Simulation summary

formula & space group & system & experiment & functional & remark & CBM depth below vacuum [eV] \\
\hline
orthorhombic Ge$_2$Si & Pmn2$_1$ & (100)-oriented surface, 6.0 Å film, hydrogen-capped & - & PW91 & - & 3.15 \\
Sn$_2$PbBaF$_8$ & - & neutral missing fluorine atom (site 3 of 4) in a sheet, 24-atom cell & - & GGA-PBE & doubtful & 2.76 \\
orthorhombic ZnCd$_2$SeTe$_2$ & Imm2 & (010)-oriented surface, 10.9 Å film & - & GGA-PBE & - & 3.85 \\
ordered GeS$_{0.5}$Se$_{0.5}$ & - & neutral antisite sulfur on the selenium sublattice in a sheet, 36-atom cell & - & r2SCAN meta-GGA & - & 3.17 \\
Sc$_2$PCl$_2$I & - & substitutional bromine impurity at the iodine site in a sheet, 1 in 4 & - & HSE06 hybrid DFT & - & 3.12 \\
α-SnO & - & two-dimensional crystal, 3 layers & SnO (P4/nmm): electron affinity = 3.8 eV (printed film about 4 nm thick, UPS) & r²SCAN+rVV10 & - & 3.83 \\
beta-NaFeO2-type MgSiN$_2$ & - & (100)-oriented surface, 8.0 Å film & - & HSE06@PBE & - & 2.31 \\
trigonal In$_2$NP & P3m1 & (11-20)-oriented surface, 9.7 Å film & - & GGA-PBE & - & 4.73 \\
monoclinic BiSbTe$_3$ & C2/m & two-dimensional crystal, 2 layers & - & HSE03 & - & 4.35 \\
trigonal PtSSe & P3m1 & two-dimensional crystal, 2 layers & - & rev-vdW-DF2 & doubtful & 4.47 \\
Sc4AlN5 & Immm & (010) surface, 4.4 Å film & - & RPBE & - & 2.32 \\
orthorhombic In$_3$AsSb$_2$ & Imm2 & (010)-oriented surface, 20.3 Å film & - & PBE+D4 & - & 4.35 \\
1T-SnS$_2$ & - & two-dimensional crystal, 4 layers & SnS2 (P-3m1): electron affinity = 4.16 eV (single crystal, 300 K, slight surface contamination, possible band bending, XPS and IPES) & PBE+D3(BJ) & - & 5.20 \\
orthorhombic PtSnS$_4$ & Imma & (110)-oriented surface, 7.6 Å film & - & GGA-PBEsol & - & 5.30 \\
Al$_3$P$_2$As & - & thin film exposing the (100) face, about 8 Å thick ({110} on the underlying cubic axes) & - & HSE06 hybrid DFT & - & 4.12 \\
monoclinic MoSSe & Cm & two-dimensional crystal, 1 layer & - & DFT-LDA & - & 4.29 \\
theta-Al$_2$O$_3$ & C2/m & (001)-oriented surface, 16.4 Å film & Al2O3 (phase not stated): electron affinity = 1 eV & GGA-PBEsol & - & 3.78 \\
2H-Si$_{0.5}$Ge$_{0.5}$ & - & (10-10)-oriented surface, 13.5 Å film, hydrogen-capped & - & HSE06@PBE & - & 3.31 \\
norsethite MgBaC$_2$O$_6$ & R-3m & (11-20)-oriented surface, 7.6 Å film & - & r2SCAN meta-GGA & - & 2.36 \\
layered hexagonal AlN & - & (11-20)-oriented surface, 6.6 Å film & AlN (wurtzite, P63mc): electron affinity = 1.9 eV (298 K) & r²SCAN+D3(BJ) & - & 2.42 \\
tetragonal RbCsFCl & P4mm & (110)-oriented surface, 6.3 Å film & - & HSE03 & - & 1.08 \\
trigonal Al$_3$NPAs & P3m1 & (11-20)-oriented surface, 7.3 Å film & - & rSCAN & - & 3.89 \\
sphalerite-type CdSe & - & (110)-oriented surface, 6.6 Å film & CdSe (hexagonal, P63mc): electron affinity = 4.95 eV & GGA-PBE & - & 4.21 \\
SiSn & P63/mmc & (0001) surface, 6.9 Å film, hydrogen-capped & - & GGA-PBEsol & - & 3.97 \\